First-principles data

1. Hf₂ZrTiN₂ (Amm2, orthorhombic), (010) facet, 3.7 Å thick film: MS-PBEl workfunction 3.62 eV
2. TiRhCuAl (F-43m): r2SCAN meta-GGA lattice constant a 6.046 Å
3. LaAuOS (Cmme): r2SCAN meta-GGA lattice constant a 5.858 Å, lattice parameter b 5.871 Å, lattice parameter c 9.090 Å
4. Hf₂Ta₂GaSi (C2, monoclinic): HSE06 hybrid DFT theoretical bandgap energy 0.00 eV
5. Ac₂La₄O₈IBr (I4/mmm, tetragonal): SevenNet-l3i5 (machine-learned potential) polycrystalline shear modulus in the Voigt-Reuss-Hill approximation 19.69 GPa, Hill-averaged Young's modulus 53.25 GPa, maximum zone-centre phonon frequency ω_max of the modelled cell 590.9 cm^-1, ΔH_mix relative to AcLa₂O₄I (P4/mmm) and AcLa₂O₄Br (P4/mmm) -0.043 meV/atom, VRH Poisson's ratio 0.352
6. SrLa₄Ag₅ (P4/mmm, tetragonal), (110) facet, 5.3 Å thick film: AM05 (remark: doubtful: it includes the strain energy of another functional's geometry) surface energy per unit area 0.87 J m-2
7. Cu2ZnIn2S5 (P1), Tl substituting for In (site 1 of 2), 1 in 8: HSE06 hybrid DFT theoretical energy of the lowest unoccupied state relative to the highest occupied state 1.058 eV
8. MgCu₅ (R32, rhombohedral), (101̄0) facet, 6.5 Å thick film: BEEF-vdW (remark: doubtful: it includes the strain energy of another functional's geometry) surface energy per unit area 1.32 J m-2
9. AgZnBi (C2/m), neutral Bi-on-Ag antisite, 24-atom cell: GGA-PBEsol mean radial shift ⟨Δr⟩ of the defect's first neighbours (negative if inward) 0.134 Å, maximum atomic displacement in the host lattice 0.216 Å
10. RuAgCuO₄ (Imma, orthorhombic), neutral Ag antisite on the Ru site (AgRu), cell size N_atoms = 28: PBEsol+DMFT largest persistent d-electron local moment in the paramagnet 1.384 μ_B, max. d-shell μ_inst 2.083 μ_B
11. Ti₆Ni₇ (R3̄m, rhombohedral), (101̄1) facet, 4.0 Å thick film: r2SCAN+rVV10 workfunction 4.13 eV
12. V₄Pt (R3̄m, rhombohedral), (101̄1) facet, 7.0 Å thick film: r2SCAN meta-GGA density of states within about 0.2 eV of the Fermi energy 0.998 states/eV per atom